Simulation summary

Formula, Symmetry, System, measured, Method, Remark, Result
Ta₂Nb₅VN₈, P3m1, at 12 gigapascals, -, DFT-r2SCAN, -, V/N 12.2 Å³/atom
In₃GaSe₃S, P3m1, "(0001) biaxial strain, ε = +2%", -, r2SCAN+D3(BJ), -, calculated bandgap 0.60 eV
PrHg₂, P6/mmm, +2.4% shear deformation between [11̄00] and [0001], -, SCAN, not the ground state; doubtful: it relaxed to a cell whose proportions differ from the given one's by over 8%, DOS near EF (about ±0.2 eV) 1.129 states/eV per atom; mean magnitude of the group velocity on the Fermi surface 2.627 10⁵ m/s; spin polarisation in the vicinity of the Fermi level 65.37 %; largest on-site spin moment 2.223 Bohr magnetons; strain-induced change in total energy -5.222 meV per atom; τ 0.481 GPa
PF₄I, P4/nmm, -, -, PBE+D3(BJ), -, me* 0.47 m_e
InGaNSb, Pmc2₁, -1% [001] uniaxial strain, -, DFT-r2SCAN, -, length of lattice vector a 3.986 Å; b-axis length 6.928 Å; lattice constant c 6.125 Å; crystallographic density Dx 6.290 g cm⁻³; ⟨dNN⟩ 2.202 Å; shortest Sb–neighbor distance in the first coordination shell 2.627 Å
PtPdGeSi, Pm, -, -, PET-OMat-S (machine-learned potential), -, heat of formation -0.53 eV per atom
beta-SiC, -, -, "band gap = 2.4 eV (3C, indirect)", RPBE, -, calculated bandgap 1.38 eV
ordered In₀.₃₇₅Ga₀.₆₂₅N, Pm, "(001) biaxial strain, ε = +1%", -, MACE-MPA-0 (machine-learned potential), -, V/N 13.3 Å³/atom
low-cristobalite GaPO₄, -, -1.6% [010] uniaxial strain, -, DFT-PBEsol, -, longest P bond length in the first coordination shell 1.543 Å; average lateral strain 0.348 %
Zn₄TeSSe₂, P3m1, "(0001) in-plane biaxial strain of +2%, no out-of-plane cell relaxation", -, DFT-r2SCAN, -, me* 0.15 m_e
CaPdF₆, R3̄, -, -, DFT-PBE, -, wavenumber of the lowest-lying optical phonon at the Brillouin zone centre (negative if imaginary) 88.92 cm-1; mean high-frequency relative permittivity 2.606; long-wavelength index of refraction (isotropic average) 1.614
ordered Ge₀.₅Sn₀.₅O, Imma, -, -, DFT-PBE, -, V/N 17.2 Å³/atom
PdCoOSe, R3m, +0.75% [0001] uniaxial strain, -, DFT-PBEsol, -, DOS near EF (about ±0.2 eV) 0.757 states/eV per atom; mean magnitude of the group velocity on the Fermi surface 1.944 10⁵ m/s; strain-induced change in total energy 0.828 meV per atom; applied uniaxial stress (σ > 0 for tension) 2.140 GPa
rutile VO₂, -, "(001) biaxial strain, ε = +0.8%", -, WC, -, DOS near EF (about ±0.2 eV) 0.485 states/eV per atom; spin polarisation in the vicinity of the Fermi level 89.63 %; largest on-site spin moment 0.997 Bohr magnetons
Y₄Ga₃AlN₈, P4̄, -, -, PET-MAD-S 1.6 (machine-learned potential), -, polycrystalline shear modulus in the Voigt-Reuss-Hill approximation 56.59 GPa; modulus of elasticity (Hill average) 149.9 GPa; elastic stiffness coefficient c11 269.4 GPa; elastic stiffness coefficient c12 100.7 GPa; elastic stiffness coefficient c13 127.5 GPa; elastic stiffness coefficient c33 131.9 GPa
In₃BN₄, Pm, -, -, PET-OMat-S (machine-learned potential), -, V/N 13.3 Å³/atom
In₃Cu₅O₄, Cm, at 6 gigapascals, -, SCAN, doubtful, DOS near EF (about ±0.4 eV) 0.171 states/eV per atom
NaFeO2, C2/m, +1% uniaxial strain along [001], -, DFT-r2SCAN, -, calculated bandgap 1.05 eV
bcc Ta, -, "(001) biaxial strain, ε = +1.5%", -, DFT-PBE, -, DOS near EF (about ±0.2 eV) 1.333 states/eV per atom; mean magnitude of the group velocity on the Fermi surface 5.957 10⁵ m/s
CoNiCu₂, P3m1, "(0001) biaxial strain, ε = -3%", -, rSCAN, -, DOS near EF (about ±0.2 eV) 0.690 states/eV per atom; mean magnitude of the group velocity on the Fermi surface 4.270 10⁵ m/s; spin polarisation in the vicinity of the Fermi level -56.90 %; largest on-site spin moment 1.946 Bohr magnetons
GaSn₃, Fm3̄m, at 1.5 gigapascals, -, TPSS, doubtful, mean magnitude of the group velocity on the Fermi surface 11.30 10⁵ m/s
ordered TiGe₀.₂₅Si₁.₇₅, C2, "uniaxial [001] strain of +3%, laterally clamped", -, DFT-PBEsol, -, strain-induced change in total energy 11.44 meV per atom; applied uniaxial stress (σ > 0 for tension) 8.580 GPa
Ag₃Cu₃Sn₂, Pm, -, -, DFT-PBE, -, heat of formation 0.04 eV per atom
InGaPAs, P3m1, -3% [0001] uniaxial strain, -, PET-OMat-S (machine-learned potential), -, V/N 24.7 Å³/atom
HfWSiGeO₈, Imm2, -, -, DFT-PBEsol, -, V/N 10.2 Å³/atom
HgZnSSe, R3m, "+3% biaxial strain in the (0001) plane, other dimensions held", -, DFT-PBEsol, -, calculated bandgap 0.00 eV
TaNbW2O8, Pm, "+3% uniaxial strain along [001], other dimensions held", -, DFT-PBEsol, -, DOS near EF (about ±0.4 eV) 0.398 states/eV per atom; strain-induced change in total energy 12.48 meV per atom; applied uniaxial stress (σ > 0 for tension) 11.71 GPa
PdNi₃Ge₂Si₂, Pm, -, -, PET-MAD-S 1.6 (machine-learned potential), -, V/N 13.4 Å³/atom
MgCdSSe, P3m1, -, -, DFT-r2SCAN, -, V/N 25.8 Å³/atom
WS₂, -, "free-standing 2D crystal, uniaxial strain of +3% parallel to the shortest primitive vector", -, DFT (LDA), -, EA 4.28 eV
W2SeTe3, P3m1, -, -, rev-vdW-DF2, -, calculated bandgap 0.71 eV
Li₂RhIn, F4̄3m, at 5 gigapascals, -, r2SCAN+SOC, -, DOS near EF (about ±0.2 eV) 0.329 states/eV per atom; mean magnitude of the group velocity on the Fermi surface 8.099 10⁵ m/s